Calculated properties

formula	space group	case	functional	result
BaP	No. 189	lattice parameters set to CaP values	HSE03+SOC	calculated Eg^dir 0.339 eV
BiSb3S2Te4	No. 160	-	r2SCAN+D3(BJ)	orientationally averaged effective hole mass (harmonic average) 0.213 m0